Calculations on the reaction O-[C3H9Si]* + Hf(OiPr)4 → O-Hf(OiPr)3* + [C3H9Si]OiPr (Hf(OiPr)4 = tetraisopropoxohafnium) at a full inhibitor layer of (dimethylamino)trimethylsilane (bound by SiMe3(NMe2) + H* → SiC3H9* + C2H7N; 2.5 per nm²), less one molecule per cell, on amorphous HfO2 with 6.7 OH per nm² (1.19 nm² cell, gas at 10 Pa) with transition-state theory on ωB97M-V//r2SCAN+rVV10 (remark: not checked against measurements; an upper limit; one patch of a glass that a learned potential made; with estimated vibrations) yield a log10 k_des (k_des in s⁻¹) for the gaseous product at 250 °C of 10.9 and a log10 of the fraction of impinging molecules that react at 250 °C of 0.0.